{"formula": "complex of RuHF4 with Al(CH3)2F formed when RuF5 and AlH(CH3)2 exchange ligands in the gas phase", "case": "S = 3/2", "xc": "ωB97X-V", "length of the shorter additional bond between the reactants (F-Al) [angstrom]": 1.81, "Mayer bond order of the shorter additional F-Al bond between the two reactants": 0.59, "F–Al bond length for the longer additional bond between the two reactants [angstrom]": 1.85, "bond order (Mayer) of the longer extra fluorine–aluminum bond joining the two reactants": 0.54, "Hirshfeld charge of the first reactant fragment [e]": -0.48, "excess of spin-up over spin-down electrons on the first reactant's atoms": 2.05}